Simulation summary

Calculations on Sn on Hf's site next to interstitial H in monoclinic HfO2 [P21/c] (charge 0, spin 1/2, about C1 symmetry) with PBEsol on HSE06 geometries (remark: this charge is never the stable one) yield a N↑ − N↓ summed over all H atoms of 0.00 electrons, a N↑ − N↓ summed over all Hf atoms of 0.10 electrons, a N↑ − N↓ summed over all O atoms of 0.53 electrons and a N↑ − N↓ summed over all Sn atoms of 0.36 electrons. Calculations on a defect pair of interstitial H and an O self-interstitial in ordered Hf₀.₅Zr₀.₅O₂ [No. 7] (polar orthorhombic polymorph, (001) planes occupied alternately by hafnium and zirconium, defect with net charge 0, electron spin 1/2 and symmetry close to C1) with DD-PBE0 on HSE06 geometries (remark: this charge is never the stable one) yield a N↑ − N↓ summed over all H atoms of 0.00 electrons, a N↑ − N↓ summed over all Hf atoms of -0.01 electrons, a N↑ − N↓ summed over all O atoms of 1.02 electrons and a N↑ − N↓ summed over all Zr atoms of -0.01 electrons. Calculations on a defect pair of interstitial H and interstitial H in rock-salt MgO (charge +1, spin 1/2, about D2h symmetry) with DD-PBE0 on HSE06 geometries (remark: this charge is never the stable one) yield a N↑ − N↓ summed over all H atoms of 0.40 electrons, a N↑ − N↓ summed over all Mg atoms of 0.06 electrons and a N↑ − N↓ summed over all O atoms of 0.54 electrons. Calculations on a defect pair of a Zr atom occupying a Si lattice site and interstitial H in α-quartz SiO₂ [No. 154] (q = 0, S = 1/2, approximately C1 symmetry) with DD-PBE0 on HSE06 geometries (remark: this charge is never the stable one) yield a N↑ − N↓ summed over all H atoms of 0.02 electrons, a N↑ − N↓ summed over all O atoms of 0.29 electrons, a N↑ − N↓ summed over all Si atoms of 0.08 electrons and a N↑ − N↓ summed over all Zr atoms of 0.61 electrons. Calculations on interstitial H next to interstitial H in monoclinic ZrO2 [P21/c] (charge -1, spin 1/2, about C1 symmetry) with DD-PBE0 on HSE06 geometries (remark: this charge is never the stable one) yield a N↑ − N↓ summed over all H atoms of 0.02 electrons, a N↑ − N↓ summed over all O atoms of 0.29 electrons and a N↑ − N↓ summed over all Zr atoms of 0.69 electrons. Calculations on interstitial H in A-type La₂O₃ (S = 1/2 center, net charge 0, point symmetry ~D3d) with HSE06 (remark: this charge is never the stable one) yield a N↑ − N↓ summed over all H atoms of 0.66 electrons, a N↑ − N↓ summed over all La atoms of 0.00 electrons and a N↑ − N↓ summed over all O atoms of 0.35 electrons. With DD-PBE0 on HSE06 geometries, we obtain for a defect pair of antisite Si on the N sublattice and interstitial H in β-Si₃N₄ (q = -1, S = 1/2, 3-fold coordinated N site with a mean Si–N distance of 1.74 Å, approximate C1 symmetry) (remark: this charge is never the stable one) a N↑ − N↓ summed over all H atoms of 0.21 electrons, a N↑ − N↓ summed over all N atoms of 0.22 electrons and a N↑ − N↓ summed over all Si atoms of 0.58 electrons. Calculations on a defect pair of an O vacancy and interstitial H in Si₂N₂O [No. 36] (q = -2, S = 1/2, approximately C1 symmetry) with r2SCAN on HSE06 geometries yield a N↑ − N↓ summed over all H atoms of 0.04 electrons, a N↑ − N↓ summed over all N atoms of 0.25 electrons, a N↑ − N↓ summed over all O atoms of 0.07 electrons and a N↑ − N↓ summed over all Si atoms of 0.63 electrons.